DFT results

formula & space group & functional & result \\
\hline
Ca2VO4Cl & Pbcm & G0W0 from r2SCAN & calculated difference between the direct and fundamental G0W0 band gaps without excitonic effects 0.00 eV \\
CoCr$_{2}$Se$_{4}$ & C2/m, #12 & r2SCAN meta-GGA & D$_{calc}$ 5.98 g/cm³; decomposition energy (negative if stable) 5 meV/atom; crystal binding energy relative to isolated atoms 3.79 eV atom⁻¹ \\